| Formula | Space group | System | Method | Remark | Formation energy [eV/atom] | experiment |
|---|---|---|---|---|---|---|
| CaRhSb2 | P4/nmm | - | BLYP | - | -0.63 | - |
| YLuH2O2S2 | Pm | - | SevenNet-l3i5 (machine-learned potential) | - | -2.04 | - |
| Ca2ZrO4 | Pbam | - | r²SCAN+D3(BJ)-ATM | - | -3.54 | - |
| CdAs2 (cadmium diarsenide) | Pna21 | - | SevenNet-l3i5 (machine-learned potential) | - | -0.08 | CdAs2 (I4122): formation enthalpy -4.2 kcal/mol, or -0.0607 eV/atom (298 K) |
| KAs | P212121 | - | r2SCAN | - | -0.60 | formation enthalpy -102.9 kJ/mol (298 K) |
| MgAl2GeO6 | C2/c | - | PBEsol | - | -2.54 | - |
| In2Sn | C2/m | - | SevenNet-0 (machine-learned potential) | - | 0.00 | - |
| Zr3NbFe4P4 | Pm | - | MACE-MPA-0 (machine-learned potential) | - | -1.02 | - |
| Hf3RhCu2 | P4/mmm | - | r2SCAN | - | -0.36 | - |
| CoPt4Ni2Cu | P4mm | - | r2SCAN | doubtful: it includes the strain energy of another functional's geometry | -0.15 | - |
| In7N2PAs4 | Imm2 | - | HSE06 | - | -0.07 | - |
| NbRhAl2 | P4/mmm | - | HSE06 | doubtful: it includes the strain energy of another functional's geometry | -0.87 | - |
| NiAl5 | P4/mmm | - | r2SCAN | - | -0.21 | - |
| V3Cr5 | Im-3m | - | RPA@r²SCAN | - | -0.08 | - |
| YTi2Co3 | P4/mmm | - | optB86b-vdW | doubtful: it includes the strain energy of another functional's geometry | -0.34 | - |
| SrCa2Zn2Ga7 | R-3m | - | PBEsol | - | -0.39 | - |
| Y2Pd5Ge2 | P4/mmm | - | LDA | - | -0.90 | - |
| Li2SrAsH | Cmcm | - | HSE06 | - | -0.85 | - |
| CrMoCN | P-3m1 | - | r2SCAN | - | -0.24 | - |
| In3BiTe | P21/m | - | PBEsol | - | -0.05 | - |
| Na2Li2ZrS2O2 | C2/m | - | r2SCAN | - | -2.04 | - |
| In6AlP5Sb2 | R3m | - | PBEsol | - | -0.14 | - |
| CoCuAl2 | Fm-3m | - | r²SCAN+rVV10 | - | -0.33 | - |
| ZrWMoN2 | Cc | - | PBEsol | - | -0.80 | - |
| Ca2Li8AsP3 | Pm | - | PET-OMat-S (machine-learned potential) | - | -0.86 | - |
| CoTeI | P21/m | atomically thin sheet, 1-layer | r²SCAN+rVV10 | - | -0.22 | - |
| Cs2ZnSnTe3Se | Cm | - | WC | doubtful: it includes the strain energy of another functional's geometry | -0.65 | - |
| ordered Sr0.5Ca1.5RuGa | Cm | - | r2SCAN | - | -0.24 | - |
| AgCuAl4 | P3m1 | - | HSE06 | doubtful: it includes the strain energy of another functional's geometry | -0.02 | - |
| CaLa2Ru | C2/m | - | rev-vdW-DF2 | doubtful: it includes the strain energy of another functional's geometry | -0.10 | - |
| NbVMo2 | Fm-3m | - | PBEsol | - | -0.10 | - |
| CsAgCdTe2 | I-4m2 | - | PET-OMAD-S (machine-learned potential) | - | -0.57 | - |